Compound; Symmetry; Case; Theory; Result
CdI2-type hafnium(IV) sulfide; -; shear strain of +2.4% between the [1-100] and [11-20] directions; LDA; calculated smallest direct gap 1.701 eV
calcium fluorotitanate; Fm-3m, cubic; -; r2SCAN+D3(BJ); calculated smallest direct gap 5.406 eV
rubidium hexachlorozirconate; R-3, rhombohedral; -; HSEsol; calculated smallest direct gap 4.788 eV
LiAlI4; I-4; -1% biaxial strain in the (100) plane; HSE; "calculated smallest direct gap 4.955 eV; energy relative to the unstrained cell 0.272 meV/atom; mean in-plane stress, positive in tension -0.108 GPa"